r2SCAN+rVV10 run on La4Zn3Bi8 in I-42m finished: ε_2 at 0.5 eV excluding the intraband (Drude) term = 14, ε_2 at 0.75 eV excluding the intraband (Drude) term = 11, ε_2 at 1 eV excluding the intraband (Drude) term = 15, ε_2 at 1.25 eV excluding the intraband (Drude) term = 16, ε_2 at 1.5 eV excluding the intraband (Drude) term = 16, ε_2 at 2 eV excluding the intraband (Drude) term = 22
r²SCAN run on Ag2AuF8 in C2/m finished: ε_2 at 3 eV excluding the intraband (Drude) term = 1.4, ε_2 at 5 eV excluding the intraband (Drude) term = 0.68
r²SCAN run on Mg6PtIn2 in P-62m finished: ε_2 at 0.5 eV excluding the intraband (Drude) term = 72, ε_2 at 0.75 eV excluding the intraband (Drude) term = 83, ε_2 at 1 eV excluding the intraband (Drude) term = 53, ε_2 at 1.25 eV excluding the intraband (Drude) term = 39, ε_2 at 1.5 eV excluding the intraband (Drude) term = 32, ε_2 at 2 eV excluding the intraband (Drude) term = 22
r²SCAN run on Hf4GaC3 in P63/mmc, #194 finished: ε_2 at 0.5 eV excluding the intraband (Drude) term = 33, ε_2 at 0.75 eV excluding the intraband (Drude) term = 25, ε_2 at 1 eV excluding the intraband (Drude) term = 20, ε_2 at 1.25 eV excluding the intraband (Drude) term = 21, ε_2 at 1.5 eV excluding the intraband (Drude) term = 20, ε_2 at 2 eV excluding the intraband (Drude) term = 22
r²SCAN run on Y2RhGa in P21/m, #11 finished: ε_2 at 3 eV excluding the intraband (Drude) term = 11, ε_2 at 5 eV excluding the intraband (Drude) term = 6.2
r²SCAN run on PdPt3Ge2 in Pmc21, #26 finished: ε_2 at 3 eV excluding the intraband (Drude) term = 14, ε_2 at 5 eV excluding the intraband (Drude) term = 9.0
r²SCAN run on In8GaBi2 in C2/m, #12 finished: ε_2 at 3 eV excluding the intraband (Drude) term = 9.6, ε_2 at 5 eV excluding the intraband (Drude) term = 2.1
r²SCAN run on CaMg9Al3 in C2/m finished: ε_2 at 0.5 eV excluding the intraband (Drude) term = 128, ε_2 at 0.75 eV excluding the intraband (Drude) term = 99, ε_2 at 1 eV excluding the intraband (Drude) term = 72, ε_2 at 1.25 eV excluding the intraband (Drude) term = 50, ε_2 at 1.5 eV excluding the intraband (Drude) term = 38, ε_2 at 2 eV excluding the intraband (Drude) term = 18
r2SCAN+rVV10 run on Cs3Ag2Br6 in I4/mmm, #139 finished: ε_2 at 3 eV excluding the intraband (Drude) term = 0.01, ε_2 at 5 eV excluding the intraband (Drude) term = 1.0
r²SCAN run on SnGe in P63mc finished: ε_2 at 3 eV excluding the intraband (Drude) term = 33, ε_2 at 5 eV excluding the intraband (Drude) term = 11
r²SCAN run on BaCaAu2In in I-4m2, #119 finished: ε_2 at 0.5 eV excluding the intraband (Drude) term = 77, ε_2 at 0.75 eV excluding the intraband (Drude) term = 48, ε_2 at 1 eV excluding the intraband (Drude) term = 22, ε_2 at 1.25 eV excluding the intraband (Drude) term = 24, ε_2 at 1.5 eV excluding the intraband (Drude) term = 20, ε_2 at 2 eV excluding the intraband (Drude) term = 13
r²SCAN run on ScPd12Sn3 in P4/mmm finished: ε_2 at 0.5 eV excluding the intraband (Drude) term = 48, ε_2 at 0.75 eV excluding the intraband (Drude) term = 48, ε_2 at 1 eV excluding the intraband (Drude) term = 45, ε_2 at 1.25 eV excluding the intraband (Drude) term = 43, ε_2 at 1.5 eV excluding the intraband (Drude) term = 40, ε_2 at 2 eV excluding the intraband (Drude) term = 31
r²SCAN run on La2PdCu3P4 in P-4m2 finished: ε_2 at 3 eV excluding the intraband (Drude) term = 14, ε_2 at 5 eV excluding the intraband (Drude) term = 8.9
r²SCAN run on Pd3In8Ga in Pm-3m finished: ε_2 at 3 eV excluding the intraband (Drude) term = 7.8, ε_2 at 5 eV excluding the intraband (Drude) term = 4.2
r²SCAN run on EuPtGe3 in I4mm, #107 finished: ε_2 at 3 eV excluding the intraband (Drude) term = 19, ε_2 at 5 eV excluding the intraband (Drude) term = 8.0
r²SCAN run on La3Ag2Ga4 in C2/m finished: ε_2 at 3 eV excluding the intraband (Drude) term = 12, ε_2 at 5 eV excluding the intraband (Drude) term = 8.0
r²SCAN run on Ag7ZnAl4 in C2/m, #12 finished: ε_2 at 3 eV excluding the intraband (Drude) term = 13, ε_2 at 5 eV excluding the intraband (Drude) term = 2.9
r2SCAN+rVV10 run on CaInGaBi in Pmmm, #47 finished: ε_2 at 3 eV excluding the intraband (Drude) term = 9.3, ε_2 at 5 eV excluding the intraband (Drude) term = 4.7
r²SCAN run on TiNi2Ga5 in I4/mmm finished: ε_2 at 3 eV excluding the intraband (Drude) term = 17, ε_2 at 5 eV excluding the intraband (Drude) term = 12
r²SCAN run on FeRhIr2 in P4/mmm finished: ε_2 at 0.5 eV excluding the intraband (Drude) term = 183, ε_2 at 0.75 eV excluding the intraband (Drude) term = 119, ε_2 at 1 eV excluding the intraband (Drude) term = 81, ε_2 at 1.25 eV excluding the intraband (Drude) term = 64, ε_2 at 1.5 eV excluding the intraband (Drude) term = 53, ε_2 at 2 eV excluding the intraband (Drude) term = 38
r²SCAN run on HfZr2NiAu2Al3 in Amm2 finished: ε_2 at 0.5 eV excluding the intraband (Drude) term = 37, ε_2 at 0.75 eV excluding the intraband (Drude) term = 49, ε_2 at 1 eV excluding the intraband (Drude) term = 48, ε_2 at 1.25 eV excluding the intraband (Drude) term = 35, ε_2 at 1.5 eV excluding the intraband (Drude) term = 24, ε_2 at 2 eV excluding the intraband (Drude) term = 23
r²SCAN run on Zr5As3S in P63/mcm, #193 finished: ε_2 at 3 eV excluding the intraband (Drude) term = 9.6, ε_2 at 5 eV excluding the intraband (Drude) term = 12
r²SCAN run on SrPd4Ga2 in P42/mnm, #136 finished: ε_2 at 3 eV excluding the intraband (Drude) term = 9.3, ε_2 at 5 eV excluding the intraband (Drude) term = 4.1
r²SCAN run on ScAgGa4 in Immm, #71 finished: ε_2 at 3 eV excluding the intraband (Drude) term = 18, ε_2 at 5 eV excluding the intraband (Drude) term = 6.4